1. orthorhombic CaAg₆Sn₆ (space group Immm, No. 71): r2SCAN formation energy -0.05 eV/atom
2. cubic BaCoIn₃ (space group Pm-3m, No. 221): r2SCAN formation energy -0.28 eV/atom